formula; symmetry; system; method; transverse elastic wave velocity in the polycrystal [km/s]; elastic Debye temperature θ_D [K]
AlAs₂Ga₃Sb₂; Amm2; 1/1 SL; PET-MAD-S 1.6 (machine-learned potential); 2.612; 291.9
Al₃As₂Ga₃P₄; Cm; 1/1 SL; GFN1-xTB (tight binding); 3.134; 369.6
AsGaInP; Pmm2; 3/3 SL; r2SCAN meta-GGA; 2.816; 322.3
BrClN₂Th₂; P4mm; 1/1 SL; DFT (PBEsol); 2.243; 274.9
BiNi₂Sn; P6̄m2; 1/1 SL; DFT (PBEsol); 2.216; 283.0
Al₃AsP₂; Cm; -; GFN1-xTB (tight binding); 3.502; 418.5